At the LDA level, rhombohedral SrNi₂Al in R-3m shows a ΔHf of -0.36 eV atom⁻¹.

According to optB88-vdW, Pb3HgS4 in P4/mmm (remark: doubtful: it includes the strain energy of another functional's geometry) has a ΔHf of -0.55 eV atom⁻¹.

According to PBEsol, hexagonal YPt₆B₂ in P6/mmm has a ΔHf of -0.68 eV atom⁻¹.

At the LDA level, monoclinic InGaSe₃ in P2₁/m shows a ΔHf of -0.45 eV atom⁻¹.

At the PET-OMAD-S (machine-learned potential) level, tetragonal AgTl₃P₂Se₂ in P-4m2 shows a ΔHf of 0.03 eV atom⁻¹.

At the RPA@r²SCAN level, Heusler MgNi₂In shows a ΔHf of -0.21 eV atom⁻¹.

At the PBEsol level, tetragonal CuIn₃P₂S₂ in P-4m2 shows a ΔHf of -0.35 eV atom⁻¹.

At the LDA level, rhombohedral Ga₃AlAs₃Sb in R3m shows a ΔHf of -0.27 eV atom⁻¹.

At the rSCAN level, monoclinic CsLiSnBr₄Cl₂ in C2 (remark: doubtful: it includes the strain energy of another functional's geometry) shows a ΔHf of -1.48 eV atom⁻¹.

At the HSE06 level, tetragonal YZnSn₂ in P4/nmm shows a ΔHf of -0.51 eV atom⁻¹.

According to AM05, SnPb5Si2 in I-4 (remark: doubtful: it includes the strain energy of another functional's geometry) has a ΔHf of 0.37 eV atom⁻¹.

According to r²SCAN+D4, rhombohedral K₂BaSrI₆ in R3 (remark: doubtful: it includes the strain energy of another functional's geometry) has a ΔHf of -2.07 eV atom⁻¹.